First-principles data

Formula; Case; Functional; Remark; Transition level above valence band (+1/0) [eV]
an extra Ga atom in silicon-rich hydrogenated amorphous silicon nitride (SiN:H) with 13% H; mean over cells' lowest sites; r2SCAN+rVV10 on r2SCAN geometries; "not checked against measurements; the glass is a bond-switching model"; 1.69